- CsPb (space group I4₁/acd), neutral Cs monovacancy, 16f site at (0.12, 0.37, 0.12), Cs-rich conditions: DFT (r2SCAN) unrelaxed formation energy 1.41 eV
- LaNi₅Sn (space group P6₃/mmc), neutral Ni monovacancy, 2d position, fractional coordinates 1/3, 2/3, 0.75, nickel-rich environment: DFT (r2SCAN) unrelaxed formation energy 0.64 eV, change of net moment 1.1 μB
- CaCu5-type SrCu₅, neutral Sr monovacancy, μ_Sr at the Sr-rich limit: DFT (r2SCAN) unrelaxed formation energy 2.64 eV, change of net moment 0.0 μB
- YbMn₂Si₂ (space group I4/mmm), neutral Si monovacancy, μ_Si at the Si-rich limit: DFT (r2SCAN) unrelaxed formation energy 2.32 eV, change of net moment 0.0 μB
- SrMg₂N₂ (space group P3̄m1), neutral N monovacancy, μ_N at the N-rich limit: DFT (r2SCAN) unrelaxed formation energy 4.70 eV
- La₂GaN₃ (space group C2/c), neutral N monovacancy, Wyckoff 4e, x = 0, y = 0.6, z = 0.25, nitrogen-rich growth conditions: DFT (r2SCAN) unrelaxed formation energy 3.03 eV, change of net moment 1 μB
- Cu₃InO₆ (space group Cmmm), neutral Cu monovacancy, Wyckoff 2a, (x, y, z) = (0, 0, 0), Cu-rich chemical potentials: DFT (r2SCAN) unrelaxed formation energy 5.68 eV, change of net moment 1 μB
- cubic BaFeO3 (space group Pm-3m), neutral Fe vacancy, Fe-rich: r²SCAN+U unrelaxed formation energy 8.62 eV, change of net moment -6.3 μB
- fluorite-type PtSn₂ (space group Fm3̄m), neutral Sn monovacancy, μ_Sn at the Sn-rich limit: DFT (r2SCAN) unrelaxed formation energy 1.09 eV, change of net moment 0.0 μB
- Co₂FeAl (space group Fm3̄m), neutral Al monovacancy, μ_Al at the Al-rich limit: DFT (r2SCAN) (remark: ends as Co on Al's site beside a vacancy of Co) unrelaxed formation energy 4.34 eV, change of net moment 3 μB
- Co₅B₂P (space group I4/mcm), neutral B monovacancy, μ_B at the B-rich limit: DFT (r2SCAN) unrelaxed formation energy 0.94 eV, change of net moment -0.8 μB
- BiInO2 (space group P63/mmc), neutral In vacancy, In-rich: DFT (r2SCAN) unrelaxed formation energy 5.60 eV
- hexagonal GeSb4Te7 (space group P-3m1), neutral Sb vacancy, site 2d at 1/3 2/3 0.15, Sb-rich: r²SCAN+rVV10 unrelaxed formation energy 1.05 eV
- Li₄Ta₃NbO₁₂ (space group R3), neutral Nb monovacancy, μ_Nb at the Nb-rich limit: DFT (r2SCAN) unrelaxed formation energy 19.81 eV, change of net moment 1 μB
- zinc-blende gallium monoarsenide, neutral Ga monovacancy, μ_Ga at the Ga-rich limit: DFT (r2SCAN) unrelaxed formation energy 3.98 eV
- η-W₆Co₆C, neutral Co monovacancy, Wyckoff 32e, x = 0.21, y = 0.21, z = 0.21, cobalt-rich growth conditions: DFT (r2SCAN) unrelaxed formation energy 1.95 eV, change of net moment -1.8 μB
- L21 Co₂TiAl, neutral Ti monovacancy, μ_Ti at the Ti-rich limit: DFT (r2SCAN) (remark: ends as Co on Ti's site beside a vacancy of Co) unrelaxed formation energy 4.38 eV, change of net moment 1.1 μB
- Zr₃Cu₄Ge₂ (space group P6̄2m), neutral Cu monovacancy, Wyckoff 1a, (x, y, z) = (0, 0, 0), Cu-rich chemical potentials: DFT (r2SCAN) unrelaxed formation energy 1.42 eV, change of net moment 0.0 μB
- Au2GeS3 (space group Cmc21), neutral Ge vacancy, Ge-rich: r²SCAN+rVV10 unrelaxed formation energy 4.61 eV, change of net moment 0.0 μB
- Zr₆CoIn₂ (space group P6̄2m), neutral In monovacancy, μ_In at the In-rich limit: DFT (r2SCAN) unrelaxed formation energy 3.23 eV, change of net moment -2.5 μB
- Ba₃Y₂Cu₂PtO₁₀ (space group C2/m), neutral Ba monovacancy, under Ba-rich conditions, 4i site with fractional coordinates 0.15, 0, 0.54: DFT (r2SCAN) unrelaxed formation energy 8.33 eV, change of net moment 2 μB
- La₂SnF₈ (space group C2/m), neutral F monovacancy, under F-rich conditions, 4i site with fractional coordinates 0.47, 0, 0.22: DFT (r2SCAN) (remark: Another defect let the crystal relax to a form that is 4 meV per atom lower, so the crystal is unstable at 0 K) unrelaxed formation energy 5.75 eV, change of net moment 1 μB
- ZnAl2Te4 (space group I-4), neutral Te vacancy, Te-rich: r²SCAN+rVV10 unrelaxed formation energy 3.85 eV, change of net moment 0.0 μB
- Zr₆FeSb₂ (space group P6̄2m), neutral Fe monovacancy, μ_Fe at the Fe-rich limit: DFT (r2SCAN) unrelaxed formation energy 1.26 eV, change of net moment 1.7 μB
- TiV₃N₄ (space group Pm3̄m), neutral vanadium monovacancy, μ_V at the V-rich limit: DFT (r2SCAN) unrelaxed formation energy 2.97 eV, change of net moment 0.2 μB
- Ga₈BiAs₇ (space group F4̄3m), neutral As monovacancy, Wyckoff position 24g (0.0, 0.25, 0.25), As-rich limit: DFT (r2SCAN) unrelaxed formation energy 3.64 eV
- monoclinic yttrium oxide hydroxide, neutral Y monovacancy, μ_Y at the Y-rich limit: DFT (r2SCAN) unrelaxed formation energy 16.03 eV, change of net moment 1 μB
- YRuSi (space group Pnma), neutral Y vacancy, Y-rich: DFT (r2SCAN) unrelaxed formation energy 3.82 eV, change of net moment 0.0 μB
- Hf₂GaC (space group P6₃/mmc), neutral Hf monovacancy, μ_Hf at the Hf-rich limit: DFT (r2SCAN) unrelaxed formation energy 6.13 eV
- gadolinium orthosilicate (Gd₂SiO₅) (space group C2/c), neutral Si monovacancy, μ_Si at the Si-rich limit: DFT (r2SCAN) unrelaxed formation energy 15.78 eV, change of net moment 2 μB
- famatinite-type Cu₃SbSe₄, neutral Cu monovacancy, Wyckoff 2a, (x, y, z) = (0, 0, 0), Cu-rich chemical potentials: DFT (r2SCAN) unrelaxed formation energy 0.57 eV, change of net moment 0.0 μB
- monoclinic indium orthovanadate (space group C2/m), neutral O monovacancy, 8j site at (0.14, 0.35, 0.03), O-rich conditions: DFT (r2SCAN) unrelaxed formation energy 4.97 eV, change of net moment 0.0 μB